First-principles data

## O segregated to the coincidence interface between Ru(0001) and N-terminated TaN(0001) in the WC structure, solute replacing the most open Ru atom, one per 1.01 nm², 16:13 surface-cell coincidence, 13.9° rotation, strain on TaN 2.2% and 2.2%
DFT-r2SCAN results
remark: not checked against measurements; an idealized interface, with no sites tried inside the TaN; the solute relaxes over 1 Å off that site
impurity segregation energy, bulk Ru interstitial site as zero (negative = exothermic segregation): 0.07 eV

## H at the (10-12)[1-210] symmetric tilt grain boundary of hcp Ru, area per solute atom of 0.69 nm²
DFT-PBEsol results
remark: the same calculation in r2SCAN missed its lab check
solute trapping energy at the most stable trap site relative to an interstitial site in bulk Ru, negative if trapped: -0.11 eV